Computed values

Q: What does SCAN give for the (001) surface plane of low cristobalite (silica) (10.6 Å film)?
A: The ionization potential (IP) is 8.36 eV.
In experiments on SiO2 (amorphous), the ionisation energy is 9.4 eV.

Task: estimate the r²SCAN result for monoclinic Cu2F6La(110) surface (#12) (7.4 Å film).
Answer: ionization potential (IP) 5.06 eV

Q: What does GGA-PBEsol give for orthorhombic BaCu2P4(010) surface (#70) (7.5 Å film)?
A: The ionization potential (IP) is 3.31 eV.

Q: What does r²SCAN give for monoclinic As4Ca5P4(010) surface (#12) (18.1 Å film)?
A: The ionization potential (IP) is 3.78 eV.

Q: What does HISS give for monoclinic AlGaPSb(010) surface (#8) (10.2 Å film)?
A: The ionization potential (IP) is 5.38 eV.

Q: What does HSE give for hexagonal AsAuCa(11-20) surface (#186) (6.6 Å film)?
A: The ionization potential (IP) is 4.81 eV.

Q: What does vdW-DF3-opt1 give for tetragonal Br5InTl4(100) surface (#87) (5.2 Å film)?
A: The ionization potential (IP) is 5.50 eV.

Task: estimate the GGA-PBEsol result for monoclinic ordered NaCl0.8Br0.2(110) surface (#12) (11.4 Å film).
Answer: ionization potential (IP) 6.33 eV